Calculated properties

## PrTiGe [P4/nmm]
mBEEF results
computed E_gap: 0.0 eV

## ordered Cd0.5Zn0.5S [#115], neutral Cd vacancy (V_Cd), 32-site supercell, all Δμ = 0 relative to the elemental phases
PBEsol results
defect formation energy: 3.8 eV

## Y2Ge5 [Pmmn]
r²SCAN results
mean atomic volume: 21 Å³ per atom

## 3R graphite (carbon), P substitutional (P_C), substitution level 1/64
r²SCAN+rVV10 results
remark: doubtful: the moment doesn't fit the electron count, so bands are partly filled on this k-mesh
total spin magnetic moment of the cell: 0.556 μB
highest spin magnetic moment among all atomic sites: 0.033 μB

## HfZr5AlAs2 [#38]
r²SCAN results
mass per unit volume: 7.400 g/cm^3
avg. NN distance rNN: 2.800 Å
unit-cell edge length a: 3.883 Å
b: 12.72 Å
c: 7.370 Å
mean separation ⟨d⟩ between zirconium and its 11 closest neighbors: 3.075 Å

## YTaCo4B4 [#123], neutral B vacancy (V_B) (4-fold site), 40-site supercell, all Δμ = 0 relative to the elemental phases
mBEEF results
remark: doubtful: it includes the strain energy of another functional's geometry
defect formation energy: 2.4 eV

## Sr2RhCuO6, slab cut parallel to the (100) plane, thickness ~10 Å, N replacing the outermost O atoms
r²SCAN results
workfunction: 4.9 eV

## NaRuBi2O6 [#14], (001) face, slab thickness = 4.0 Å
HISS results
remark: not the ground state; doubtful: this k-mesh is coarse for a metal
IP: 5.9 eV

## TaMoN [#129], (110) face, slab thickness = 4.3 Å
r²SCAN+SOC results
workfunction: 3.8 eV

## TiRu2Al [#123], (110) face, slab thickness = 4.3 Å
PBEsol results
workfunction: 4.6 eV

## MgZn2O3 [#9]
r²SCAN results
formation enthalpy: -2.0 eV per atom

## MnIn2S2Se2 [#5], neutral S vacancy (V_S), 35 atoms per supercell
HSE06 results
computed largest gap near EF: 2.279 eV
computed gap between the highest occupied and lowest unoccupied levels: 2.279 eV
total spin magnetic moment of the cell: 25 μB
highest spin magnetic moment among all atomic sites: 4.471 μB

## Pd2In3 [#164], In-site Cu (Cu_In) (11-fold site), substitution level 1/18
vdW-DF results
DOS within ~0.4 eV of EF: 0.334 states/eV per atom

## InAlNSb [P3m1], (11-20) surface, 5.8 Å film
HSE06 results
remark: doubtful: this k-mesh is coarse for a metal
IP: 5.1 eV

## Hg2Zn3Se5 [Cm], Ga substituting for Zn (site 1 of 3), 1 in 9
HSE06 results
computed largest gap near EF: 0.361 eV
computed gap between the highest occupied and lowest unoccupied levels: 0.000 eV

## cobalt pyrovanadate [#12], (010) face, slab thickness = 4.2 Å
HSE06 results
surface energy per unit area: 0.6 J/m²

## MgCdHg2Se4 [#2]
LDA results
remark: doubtful: it includes the strain energy of another functional's geometry
formation enthalpy: -0.5 eV per atom

## Ir2Si [#62], Si-site Cu (Cu_Si), 25% Cu doping
r²SCAN results
unit-cell edge length a: 5.253 Å
b: 4.009 Å
c: 7.636 Å
average nearest-neighbor distance at the 7-coordinate dopant site: 2.544 Å
lattice volume change on a per-atom basis: -0.353 %

## MnPdS2 [#166], (11-20) face, slab thickness = 9.3 Å
r²SCAN results
net spin moment: 0.8 Bohr magnetons per atom

## In4N2AsSb [Pmm2], neutral Sb-on-As antisite, 32-atom cell
LDA results
DOS within ~0.4 eV of EF: 0.298 states/eV per atom

## PtPd5 [C2/m], (100) surface, 6.7 Å film
MACE-MPA-0 (machine-learned potential) results
surface energy per unit area: 1.4 J/m²

## Sc2SnO2 [I4/mmm], (100) surface, 3.6 Å film
rVV10 results
DOS within ~0.2 eV of EF: 0.799 states/eV per atom

## ScAgGe [P-62m], (10-10) surface, 13.8 Å film
PBEsol results
workfunction: 3.9 eV

## Sn4S7Te [Pm], neutral Sn vacancy (site 4 of 4), 24-atom cell
rVV10 results
DOS within ~0.4 eV of EF: 0.159 states/eV per atom